ZrPtO4 (space group I41md) (on the lattice of TiPtO4) was studied in GGA-PBEsol, where its frequency of the lowest Γ-point optical mode (negative values denote imaginary frequencies) equals -149.9 1/cm.